PBE+D3(BJ) predicts that In2SeS (R3m) has an elastic constant C13 of 14.13 GPa, an elastic constant C33 of 34.88 GPa and an elastic constant C44 of 10.47 GPa.
DFT-PBEsol predicts that tetragonal ScTaO4 (scandium tantalate) (I-4m2, tetragonal) has an elastic constant C13 of 124.0 GPa, an elastic constant C33 of 189.0 GPa, an elastic constant C44 of 32.71 GPa and a Hill-averaged Poisson ratio of 0.358.
DFT-PBE predicts that tetragonal Sc2BiO4Br (P4/mmm, tetragonal) has an elastic constant C13 of 53.12 GPa, an elastic constant C33 of 151.1 GPa, an elastic constant C44 of 4.99 GPa and a Hill-averaged Poisson ratio of 0.387.
DFT (LDA) gives tetragonal Ca4PSbO (I4mm, tetragonal) an elastic constant C13 of 31.92 GPa, an elastic constant C33 of 95.10 GPa and an elastic constant C44 of 36.76 GPa.
DFT-PBE predicts that rhombohedral Li2TaNbO6 (R-3, rhombohedral) has an elastic constant C13 of 97.88 GPa, an elastic constant C33 of 275.5 GPa, an elastic constant C44 of 110.9 GPa, a Hill-averaged Poisson ratio of 0.220, an aggregate compressional wave velocity VP of 6.840 km s⁻¹ and an aggregate shear-wave velocity VS of 4.097 km s⁻¹.
DFT-PBE predicts that tetragonal AgCuAl (I4mm, tetragonal) has an elastic constant C13 of 97.30 GPa, an elastic constant C33 of 135.3 GPa, an elastic constant C44 of 70.92 GPa and a Hill-averaged Poisson ratio of 0.371.
PBE+D3(BJ) predicts that Ga2TeSe (P3m1) has an elastic constant C13 of 12.28 GPa, an elastic constant C33 of 34.80 GPa, an elastic constant C44 of 11.89 GPa and a Hill-averaged Poisson ratio of 0.237.
DFT-PBE gives trigonal ordered Sn0.5Si0.5C (P3m1, trigonal) an elastic constant C13 of 56.06 GPa, an elastic constant C33 of 386.7 GPa and an elastic constant C44 of 94.92 GPa.
DFT-r2SCAN predicts that rhombohedral Li2NbBiO6 (R-3, rhombohedral) has an elastic constant C13 of 98.74 GPa, an elastic constant C33 of 227.8 GPa, an elastic constant C44 of 98.92 GPa, a Hill-averaged Poisson ratio of 0.242, an aggregate compressional wave velocity VP of 6.373 km s⁻¹ and an aggregate shear-wave velocity VS of 3.716 km s⁻¹.
DFT-PBEsol predicts that tetragonal ScTaMnCo (P4mm, tetragonal) has an elastic constant C13 of 94.73 GPa, an elastic constant C33 of 298.1 GPa, an elastic constant C44 of 58.44 GPa, a Hill-averaged Poisson ratio of 0.311, an aggregate compressional wave velocity VP of 5.297 km s⁻¹ and an aggregate shear-wave velocity VS of 2.776 km s⁻¹.
DFT-PBE predicts that trigonal AuCuSn2 (P-3m1, trigonal) has an elastic constant C13 of 52.03 GPa, an elastic constant C33 of 137.7 GPa and an elastic constant C44 of 37.18 GPa.
DFT-PBEsol predicts that trigonal NiCdSn2 (P-3m1, trigonal) has an elastic constant C13 of 52.92 GPa, an elastic constant C33 of 131.5 GPa, an elastic constant C44 of 39.60 GPa, a Hill-averaged Poisson ratio of 0.302, an aggregate compressional wave velocity VP of 3.973 km s⁻¹ and an aggregate shear-wave velocity VS of 2.114 km s⁻¹.
DFT-PBE predicts that tetragonal RhNiAl2 (P4/mmm, tetragonal) has an elastic constant C13 of 149.3 GPa, an elastic constant C33 of 225.6 GPa, an elastic constant C44 of 112.5 GPa, a Hill-averaged Poisson ratio of 0.307, an aggregate compressional wave velocity VP of 6.339 km s⁻¹ and an aggregate shear-wave velocity VS of 3.348 km s⁻¹.
DFT-PBEsol gives tetragonal ordered Ge0.1Si0.9 (I-4m2, tetragonal) an elastic constant C13 of 60.64 GPa, an elastic constant C33 of 151.5 GPa, an elastic constant C44 of 72.79 GPa, a Hill-averaged Poisson ratio of 0.228 and an estimated Vickers hardness (empirical correlation) of 9.182 GPa.
DFT-PBEsol predicts that trigonal AgCuClBr (P3m1, trigonal) has an elastic constant C13 of 41.04 GPa, an elastic constant C33 of 73.73 GPa and an elastic constant C44 of 5.55 GPa.
DFT-PBE predicts that Ti2PBr (P-6m2) has an elastic constant C13 of 44.98 GPa, an elastic constant C33 of 167.4 GPa, an elastic constant C44 of 74.30 GPa, a Hill-averaged Poisson ratio of 0.216, an aggregate compressional wave velocity VP of 5.636 km s⁻¹ and an aggregate shear-wave velocity VS of 3.393 km s⁻¹.
PBE+D3(BJ) gives trigonal ordered Sn0.5Ge0.5S2 (P3m1, trigonal) an elastic constant C13 of 12.45 GPa, an elastic constant C33 of 32.24 GPa, an elastic constant C44 of 11.91 GPa and a Hill-averaged Poisson ratio of 0.232.
DFT-PBEsol predicts that trigonal MgHgZnTe3 (P3m1, trigonal) has an elastic constant C13 of 28.10 GPa, an elastic constant C33 of 73.90 GPa, an elastic constant C44 of 12.19 GPa, a Hill-averaged Poisson ratio of 0.341, an aggregate compressional wave velocity VP of 3.250 km s⁻¹ and an aggregate shear-wave velocity VS of 1.597 km s⁻¹.
DFT-PBE gives trigonal TiWC (P3m1, trigonal) an elastic constant C13 of 126.5 GPa, an elastic constant C33 of 463.8 GPa and an elastic constant C44 of 104.4 GPa.
DFT-PBEsol predicts that hexagonal IrCu (P-6m2, hexagonal) has an elastic constant C13 of 157.4 GPa, an elastic constant C33 of 397.4 GPa, an elastic constant C44 of 62.17 GPa, a Hill-averaged Poisson ratio of 0.340, an aggregate compressional wave velocity VP of 4.919 km s⁻¹ and an aggregate shear-wave velocity VS of 2.425 km s⁻¹.
DFT (LDA) gives hexagonal HfWN2 (P-6m2, hexagonal) an elastic constant C13 of 177.7 GPa, an elastic constant C33 of 679.4 GPa, an elastic constant C44 of 210.6 GPa, a Hill-averaged Poisson ratio of 0.236, an aggregate compressional wave velocity VP of 6.404 km s⁻¹ and an aggregate shear-wave velocity VS of 3.766 km s⁻¹.
DFT-PBE predicts that B2PN (P-4m2) has an elastic constant C13 of 108.4 GPa, an elastic constant C33 of 492.2 GPa, an elastic constant C44 of 239.3 GPa, a Hill-averaged Poisson ratio of 0.139 and an estimated Vickers hardness (empirical correlation) of 31.77 GPa.
DFT-PBEsol predicts that trigonal ScInGaN3 (P3m1, trigonal) has an elastic constant C13 of 100.8 GPa, an elastic constant C33 of 398.1 GPa and an elastic constant C44 of 94.88 GPa.
PBE+D3(BJ) predicts that rhombohedral SnZnSe2 (R3m, rhombohedral) has an elastic constant C13 of 11.82 GPa, an elastic constant C33 of 36.04 GPa, an elastic constant C44 of 8.52 GPa and a Hill-averaged Poisson ratio of 0.279.